Simulation summary

Task: estimate the r²SCAN+rVV10 result for PO₂ (Cm).
Answer: magnetic moment 0.00 μB per atom

Q: What does r2SCAN give for CoBe₄Al (F4̄3m)?
A: The volume is 8.7 Å³ per atom.